Ga2InN3 [R3], ε_biax = +1.2% in the (0001) plane
functional: DFT (PBE)
conduction-band effective mass: 0.08 m_0

PbSnCs2Cl6 [P4/mmm], ε_biax = +2% in the (001) plane
functional: DFT (PBE)
conduction-band effective mass: 0.25 m_0

Ba3Zr2SnO9 [Cmmm], at 10 GPa
functional: MS2
conduction-band effective mass: 0.83 m_0

Pb2MgS2Se [Imm2], ε_biax = +1.5% in the (100) plane
functional: optB86b-vdW
conduction-band effective mass: 0.24 m_0

Ga4SeS3, sheet, +1.6% uniaxial strain in its plane, at right angles to a shortest lattice vector
functional: DFT-LDA
conduction-band effective mass: 0.19 m_0

zinc-blende ZnS [F-43m], -0.8% uniaxial strain along [001]
functional: DFT (PBEsol)
conduction-band effective mass: 0.17 m_0
expt.: unstrained ZnS (cubic, F-43m): electron mass 0.34 m_e

MoW2O9 [Cmmm], ε_biax = -2.25% in the (001) plane
functional: DFT (PBEsol)
remark: doubtful: the gap is so narrow that the bands may be inverted
conduction-band effective mass: 0.22 m_0

ordered Sn0.5Ge0.5O [P4/nmm], (001) plane strained biaxially by +1.6%, remaining dimensions unchanged
functional: r2SCAN+rVV10
conduction-band effective mass: 0.28 m_0

TiSrO3 [P4mm], ε_biax = -0.8% in the (001) plane
functional: DFT (PBE)
conduction-band effective mass: 0.57 m_0
expt.: TiSrO3 (phase not stated): electron mass 5.1 m_e (7.5e+19 carriers per cm³, 4.2 K, density-of-states, all ellipsoids, n-type hydrogen-reduced, magnetic susceptibility)

BaSiF6 [P2/m]
functional: DFT (PBE)
conduction-band effective mass: 0.58 m_0

TlCu7O4 [C2/m]
functional: r2SCAN meta-GGA
conduction-band effective mass: 0.22 m_0

ScGaO3 [R3c], on the lattice of ScAlO3
functional: vdW-DF-C09
conduction-band effective mass: 0.58 m_0